Computed values

At the DFT (PBE) level, Mo1 Si6 W2 in #21 (remark: doubtful: it includes the strain energy of another functional's geometry) shows a formation energy per atom of -0.3 eV/atom.

According to DFT-LDA, SnSiO4 in F222 has a theoretical band gap of 2.4 eV.

According to DFT (r2SCAN), Mo2 S8 Ta1 W1 in #156 (remark: doubtful: it includes the strain energy of another functional's geometry) has a formation energy per atom of -1.0 eV/atom.

At the DFT (r2SCAN) level, C1 N1 Nb2 in #6 ((100) biaxial strain, ε = -1%) shows a lattice parameter along the a axis of 6.341 angstrom, a length of lattice vector b of 3.115 angstrom, a lattice parameter c of 8.844 angstrom, a ρ of 8.053 g/cm3, an avg. NN distance rNN of 2.178 angstrom and a longest Nb–neighbour distance in the first coordination sphere of 2.316 angstrom.

At the PET-MAD-S 1.6+D3(BJ) (machine-learned potential) level, Al1 As6 Y5 in #187 shows a mean atomic volume of 29 A^3/atom.

According to DFT-LDA, FeSb in Cmcm (-0.8% biaxial strain in the (001) plane) has an electronic DOS in a window of about ±0.4 eV centered on the Fermi energy of 0.843 states/eV per atom and a largest on-site spin moment of 1.694 Bohr magnetons.

At the DFT (PBE) level, L21 AuCuZn2 (ε_[111] = +2%, uniaxial) shows a lattice parameter along the a axis of 6.176 angstrom, a ρ of 11.04 g/cm3, an avg. NN distance rNN of 2.654 angstrom, a minimum first-shell coordination distance d_min of Au of 2.666 angstrom and a longest Au–neighbour distance in the first coordination sphere of 2.699 angstrom. In experiments on unstrained AuCuZn2 (Cu2MnAl type, Fm-3m), a = 6.112 Å.

According to PET-OMat-S (machine-learned potential), Ge1 Pt1 S1 Te1 in #160 has a formation energy per atom of -0.1 eV/atom.

At the GW (G0W0 from PBE) level, SiGe in Pmma (-2.4% biaxial strain in the (100) plane) shows a theoretical band gap of 0.6 eV. In the lab, Si0.5Ge0.5 (alloy, amorphous) shows an optical gap of 1.43 eV (film, hydrogenated a-Si,Ge:H, about 50 at.% Ge, magnetron sputtered, Tauc plot).

According to DFT (PBE), Ga1 Mg1 O4 Sc1 in #160 (ε_[0001] = +3%, uniaxial) has an average transverse strain of -0.812 %.

At the MACE-MPA-0 (machine-learned potential) level, Hf3 O8 Sn1 in #71 shows a formation energy per atom of -3.2 eV/atom.

According to DFT (PBEsol), K3BaSe2I in P4/mmm (remark: doubtful: differences from other cells or methods may come from unequal k-meshes, smearings or other settings) has a direction-averaged optical dielectric constant of 3.972.

According to PET-OMat-S (machine-learned potential), Cu6CTe in P-6m2 has a mean atomic volume of 14 A^3/atom.

At the DFT (PBE) level, Mo1 Ti1 in #65 shows an electronic DOS in a window of about ±0.2 eV centered on the Fermi energy of 1.210 states/eV per atom and an average vF of 4.418 10⁵ m/s.

At the PBE+D3(BJ) level, HfZrTiTe6 in P3m1 shows a mean atomic volume of 27 A^3/atom.

According to DFT (r2SCAN), Au1 Pd1 in #166 has an electronic DOS in a window of about ±0.2 eV centered on the Fermi energy of 0.578 states/eV per atom and an average vF of 5.523 10⁵ m/s.